When an unsupported (001) nanosheet comprising 6 cationic layers of orthorhombic Pca21-Hf0.5Zr0.5O2 (polar axis c, Hf and Zr in alternate planes, at +3% biaxial strain, with 1 × (OH⁻ added on the positive face and H⁺ added on the negative face) per 28 Å² cell) is calculated with one-shot HSE06 on r²SCAN+rVV10 orbitals and geometries (remark: not checked against measurements), the energy of the equally strained crystal that it was cut from relative to the bulk monoclinic (P21/c) phase without strain is 145.8 meV per cation.
When an O atom (bonded to 2 Ga and 1 Zn at 1.85 to 1.99 Å) in non-crystalline Ga-Zn oxide of metal composition Ga:Zn = 2:1 (defect-free, quenched sample 2) is calculated with r2SCAN (remark: such values missed their lab check; a learned potential made the glass), the quadrupole coupling C_Q of ¹⁷O is 5.41 MHz and the field-gradient asymmetry η is 0.43.